First-principles data

According to PBEsol, the point defect Ag_Pt (site 3 of 3) in TiVPt₃Si₅ (#156) (1/9 substitution) has a substitution energy E_sub of 2.7 eV.

At the HSE06 level, the point defect Sr_Ba (6-fold site) in Ba₃SeO₆ (#148) (1/9 substitution) (remark: doubtful: it includes the strain energy of another functional's geometry) shows a substitution energy E_sub of -0.7 eV.

According to PET-OMat-S (machine-learned potential), Hg substituting for Ag (site 2 of 2) in BaAg2SnS3Se (P1) (1 in 8) has a substitution energy E_sub of 0.6 eV.

At the PBEsol level, Fe substituting for Mn in CrMnAs (P4/nmm) (1 in 8) shows a substitution energy E_sub of 0.3 eV.

According to HSE06, the point defect Ba_Y in hexagonal yttria (#164) (1/18 substitution) (remark: doubtful: it includes the strain energy of another functional's geometry) has a substitution energy E_sub of 6.3 eV.

At the HSE06 level, the point defect Pb_Ge (site 3 of 3) in Sr₄SiGe₃ (#25) (1/12 substitution) shows a substitution energy E_sub of 0.3 eV.

According to r2SCAN, the point defect Ge_Zn in IGZO (InGaZnO₄) (#160) (1/4 substitution) has a substitution energy E_sub of 2.5 eV.

At the r2SCAN+SOC level, the point defect Zn_Al (5-fold site) in LaCoAl₆ (#123) (1/24 substitution) shows a substitution energy E_sub of -0.2 eV.

At the r2SCAN+SOC level, Zn substituting for Al in YAlC (Cmcm) (1 in 12) (remark: doubtful: it includes the strain energy of another functional's geometry) shows a substitution energy E_sub of 0.7 eV.

According to SevenNet-0 (machine-learned potential), the point defect N_B in ditungsten boride (W₂B) (#140) (1/8 substitution) has a substitution energy E_sub of 2.3 eV.

At the optB86b-vdW level, the point defect Te_As (site 1 of 3) in Al₆PAs₅ (#21) (1/10 substitution) (remark: doubtful: it includes the strain energy of another functional's geometry) shows a substitution energy E_sub of 1.2 eV.

According to HSE06, the point defect Ra_Cs in Cs₂NaFeBr₆ (#139) (1/6 substitution) (remark: not the ground state; doubtful: it includes the strain energy of another functional's geometry) has a substitution energy E_sub of -2.2 eV.